formula  symmetry  system  method  remark  complex binding energy ((Mg<sub>Si</sub>-Cu<sub>i</sub>)<sup>-1</sup> from Mg<sub>Si</sub><sup>-2</sup> + Cu<sub>i</sub><sup>+1</sup>, positive means attraction) [eV]
quartz (silica)  P3<sub>2</sub>21  Mg<sub>Si</sub>–Cu<sub>i</sub> center  HSE06  Mg_Si–Cu_i can rearrange into a lower defect  2.97